crystal & symmetry & case & theory & remark & result \\
\hline
saddle-point configuration for an inward N hop at the Ru(10$\bar{1}$1) surface & - & 1.5 N atoms/nm², between its most stable site up to 2.15 Å deep and that 2.15 to 4.3 Å deep & rev-vdW-DF2 & - & perpendicular height of nitrogen measured from the outermost atoms of the clean surface -2.61 Å; N–Ru NN distance 1.83 Å; Bader charge on N -0.88 e \\
rutile TiO$_2$ & P4$_2$/mnm, #136 & Ir replacing Ti (Ir$_{Ti}$), net spin 1 μB at charge 0 and 0 μB at charge -1 & HISS & depends on the cell's size; such values missed their lab check & luminescence band width at 0 K for capture of an electron by the defect with charge 0 0.54 eV \\
beta-Ga$_2$O$_3$ & - & Ca–F defect pair (Ca$_{Ga}$–F$_{O}$), charge +1, spin 1/2, on the O site with 3 Ga at a mean 1.91 Å and the Ga site with 6 O at a mean 2.00 Å, about C1 symmetry, nucleus: O with 2 Ga at 1.90 to 2.07 Å and 1 Ca at 2.31 Å, with the most spin & DD-PBE0 on HSE06 geometries & - & isotropic part of the ¹⁷O hyperfine tensor -57.2 MHz; ¹⁷O anisotropic hfi parameter (A∥ − a)/2 -127 MHz; ¹⁷O NQCC -14.3 MHz; spin-up minus spin-down electron count in the atom's Voronoi cell 0.861 electrons \\
one Br atom on freestanding graphene perforated by a six-carbon, single-hexagon pore & - & - & r2SCAN+rVV10 & barely checked against measurements; a lower site may be missing & atomic binding energy at the strongest binding site (free-atom reference, exothermic positive) 4.05 eV; relative energy at the most stable site, ½ Br$_2$ reference -2.89 eV; relative stability vs an adatom on the pristine sheet at the deepest site (negative = more stable) -3.30 eV \\
[Ba(H$_2$SiO$_4$)(H$_2$O)$_8$](aq) & - & distorted capped square antiprismatic, singlet, ligand bound by 1 O, protonated at O ×2; ligand, in any protonation state: silicate & B3LYP-D4/C-PCM with no outer waters & - & d(Ba–O_ligand) 2.719 Å; d$_{min}$(Ba–OH2) 2.804 Å; greatest barium–oxygen bond length to an aqua ligand 2.964 Å \\
vacancy-compensated Y-doped Pca2₁ HfO$_2$, Y on 6.25% of cation sites and vacancies on 1.56% of O sites & - & clamped to the polar phase's (001) plane at +1% biaxial strain, in its own lowest orientation, one quasi-random Hf30Y2O63 cell & PBEsol & not checked against measurements & ΔE vs. polar Pca21 film -5.4 meV per formula unit \\
a shorted capacitor of polar (Pca21) HfO2 (001) between Mo(110) electrodes & - & 8 cation planes thick, bcc Mo strained to fit the film, abrupt single-domain model, polarization counted from cubic fluorite, with 1/2 H added for each outermost cation at its top interface, polarized away from the top interface & RPBE on r2SCAN+rVV10 geometries & not checked against measurements; includes any change in the interface's reconstruction & H uptake energy of the interface relative to the stoichiometric interface and H$_2$ at 0 K, uncorrected -0.25 eV per H added \\
the aqueous conversion of [Co(C10H8N2)(H2O)4]²⁺ (octahedral, quartet, ligand bound by 2 ring N) to [Co(C10H8N2)(H2O)3]²⁺ (trigonal bipyramidal, quartet, ligand bound by 2 ring N) & - & balanced by liquid water; ligand, in any protonation state: 2,2′-bipyridine & ωB97M-V/SMD//B3LYP-D4 with no outer waters & not checked against measurements & ΔG° at 25 °C 12.5 kJ/mol \\
thermal ALD TiSi$_2$ from TiCl$_4$ + SiH$_2$Cl$_2$ (in that order) on Si/Ti-terminated C54-TiSi$_2$(131), a < b < c convention & - & doses: 10 Pa for 2 s then 100 Pa for 10 s, with 5 s purges & a mean-field microkinetic model on rev-vdW-DF2 (worse than guessing on published processes) & this model missed its lab check; some by-products' volatility is assumed; whether it grows is reversed if a metal atom can join or leave the film with one halogen; saturation is unsure, as dense layers rebuild the surface; no growth of TiSi2; that may be false, as this functional puts deposition too far uphill & net areal density of Si atoms added per cycle at 100 °C 0.00 atoms/nm²; net areal density of Ti atoms added per cycle at 100 °C 0.00 atoms/nm²; net areal density of Si atoms added per cycle at 200 °C 0.00 atoms/nm²; net areal density of Ti atoms added per cycle at 200 °C 0.00 atoms/nm²; net areal density of Si atoms added per cycle at 300 °C 0.00 atoms/nm²; net areal density of Ti atoms added per cycle at 300 °C 0.00 atoms/nm² \\
Si$_3$N$_4$ & - & nitrogen recoil atom, β-Si3N4 structure, on a threefold axis, bonded to 3 Si, 182-atom cell at 0 K, kicked about 3° off [-1010], 50° from pointing at a bonded neighbour, on a line that passes 1.3 Å from the Si atom 1.1 Å ahead & r2SCAN molecular dynamics & - & largest single-atom E$_{kin}$ excluding the struck atom, following a recoil of 18.8 eV 4.3 eV \\
α-AlF$_3$(01$\bar{1}$2) carrying one AlF$_3$ adspecies & - & reaction Al* + 3 F* + 2 CH3COOH(g) → AlF(CH3COO)2(g) + 2 HF(g) at the added Al atom (originally bonded to 5 F), 1.92 nm² cell & RPBE//r2SCAN+rVV10 & r2SCAN+rVV10 missed its lab check on which materials etch & net reaction energy per atom removed 1.73 eV \\
vacancy-compensated La-doped Pca2₁ HfO$_2$, La on 6.25% of cation sites and vacancies on 1.56% of O sites & - & clamped to the polar phase's (001) plane at -1% biaxial strain, in its own lowest orientation, one quasi-random Hf30La2O63 cell & r2SCAN+rVV10 & not checked against measurements & computed band gap (counting any defect levels) 4.01 eV \\
Pt(C$_2$HO$_4$)(H$_2$O)$_3$⁺ (aq) & - & square planar, singlet, ligand bound by 1 carboxyl O, protonated at carboxyl O; ligand, in any protonation state: oxalate & ωB97M-V/SMD//B3LYP-D4 with no outer waters & - & IAO-derived charge on the platinum atom 0.95 e; IAO charge on the oxalate ligand -0.60 e; average IAO charge per water ligand 0.22 e; net atomic charge of the most positive H from IAO population analysis 0.457 e \\
non-crystalline In-Ga oxide of metal composition In:Ga = 1:1 & - & In atom (bonded to 5 O at 2.05 to 2.17 Å), defect-free, quenched sample 5 & LAK on r2SCAN geometries & such values missed their lab check, which had only other elements; a learned potential made the glass; the sign means little, as η is near 1 & QCC C_Q for In-115 95 MHz \\
a single Hf adatom on bare RuAl(110) & - & - & RPBE & the same calculation in r2SCAN+rVV10 missed its lab check on barriers & lowest hopping diffusion barrier 1.280 eV \\
ZB GaAs & - & Na replacing Ga (Na$_{Ga}$), charge -1, spin 1/2, about C3v symmetry, nucleus: Ga with 4 As at 2.45 to 2.46 Å, 4.2 Å from the atom with the most spin, mean of 3 alike & r2SCAN on HSE06 geometries & - & spin-up minus spin-down electron count in the atom's Voronoi cell -0.002 electrons \\